SiMe3(OEt) adsorbed on amorphous SiO2 with 4.1 OH per nm², coverage 0.69 per nm², intact by r²SCAN+rVV10 (remark: one small patch, and a learned potential made the glass; the surface is metastable, as it has a lower form) => length of the shortest O-H···O H-bond, measured from the surface H atom to the acceptor 1.72 Å, maximum adsorption-induced Si–O bond length change 0.036 Å, maximum adsorption-induced C–O bond length change 0.021 Å